First-principles data

CoIrSi₄ [P4/mmm] | PET-OMat-S (machine-learned potential) | elastic stiffness constant C44 63.24 GPa | Poisson's ratio from the Hill-averaged bulk and shear moduli 0.362 | polycrystalline longitudinal elastic wave velocity vl 5.769 km/s | isotropic aggregate VS 2.685 km/s | ΘD (elastic) 371.6 K
NbTaNa₂O₆ [R-3] | SevenNet-l3i5 (machine-learned potential) | elastic stiffness constant C44 31.50 GPa | Poisson's ratio from the Hill-averaged bulk and shear moduli 0.315 | polycrystalline longitudinal elastic wave velocity vl 5.998 km/s | isotropic aggregate VS 3.117 km/s | ΘD (elastic) 449.8 K
NiPdPtFe [R3m] | EAM (force field) | elastic stiffness constant C44 50.85 GPa | Poisson's ratio from the Hill-averaged bulk and shear moduli 0.357 | polycrystalline longitudinal elastic wave velocity vl 4.365 km/s | isotropic aggregate VS 2.058 km/s | ΘD (elastic) 292.6 K
bcc tungsten | LAK | elastic stiffness constant C44 139.4 GPa | Poisson's ratio from the Hill-averaged bulk and shear moduli 0.287 | polycrystalline longitudinal elastic wave velocity vl 5.192 km/s | isotropic aggregate VS 2.836 km/s | ΘD (elastic) 372.4 K [experiment: C44 = 151.4 GPa (bcc, single crystal, 298 K), Poisson's ratio = 0.28 (wire), longitudinal speed of sound = 5.17 km/s, transverse speed of sound = 2.879 km/s (bcc, polycrystal), Debye temperature = 388 K (bcc, 0 K, calorimetric)]
Hg₄SeTe₃ [P3m1] | Stillinger-Weber (force field) | elastic stiffness constant C44 13.72 GPa | Poisson's ratio from the Hill-averaged bulk and shear moduli 0.346 | polycrystalline longitudinal elastic wave velocity vl 2.820 km/s | isotropic aggregate VS 1.369 km/s | ΘD (elastic) 143.8 K
FeRuAl₂O₆ [R3] | MACE-MPA-0 (machine-learned potential) | elastic stiffness constant C44 63.98 GPa
Zn₂Cd₂S₃Se [P3m1] | Stillinger-Weber (force field) | elastic stiffness constant C44 33.11 GPa | Poisson's ratio from the Hill-averaged bulk and shear moduli 0.287 | polycrystalline longitudinal elastic wave velocity vl 5.047 km/s | isotropic aggregate VS 2.756 km/s | ΘD (elastic) 322.5 K
NiCo₄Si₁₀ [R-3m] | SevenNet-0 (machine-learned potential) | elastic stiffness constant C44 11.55 GPa | Poisson's ratio from the Hill-averaged bulk and shear moduli 0.454 | polycrystalline longitudinal elastic wave velocity vl 5.929 km/s | isotropic aggregate VS 1.717 km/s | ΘD (elastic) 248.1 K
HfGeO₄ (hafnium germanate) [I-4m2] | PET-OMat-S (machine-learned potential) | elastic stiffness constant C44 46.65 GPa | Poisson's ratio from the Hill-averaged bulk and shear moduli 0.350 | polycrystalline longitudinal elastic wave velocity vl 6.023 km/s | isotropic aggregate VS 2.890 km/s | ΘD (elastic) 415.7 K
In7P2As5 [R3m] | PET-OMat-S (machine-learned potential) | elastic stiffness constant C44 23.74 GPa | Poisson's ratio from the Hill-averaged bulk and shear moduli 0.272 | HV (empirical estimate) 4.122 GPa | polycrystalline longitudinal elastic wave velocity vl 4.122 km/s | isotropic aggregate VS 2.308 km/s | ΘD (elastic) 249.8 K
In2GaAlP4 [P-4m2], on the lattice of In2GaAlAs4 | PET-OMat-S+D3(BJ) (machine-learned potential) | elastic stiffness constant C44 44.90 GPa | Poisson's ratio from the Hill-averaged bulk and shear moduli 0.160 | polycrystalline longitudinal elastic wave velocity vl 4.941 km/s | isotropic aggregate VS 3.144 km/s | ΘD (elastic) 349.3 K
Ga₂InAs₃ [P3m1] | PET-MAD-S 1.6 (machine-learned potential) | elastic stiffness constant C44 30.52 GPa | Poisson's ratio from the Hill-averaged bulk and shear moduli 0.260 | HV (empirical estimate) 5.112 GPa | polycrystalline longitudinal elastic wave velocity vl 4.410 km/s | isotropic aggregate VS 2.512 km/s | ΘD (elastic) 285.4 K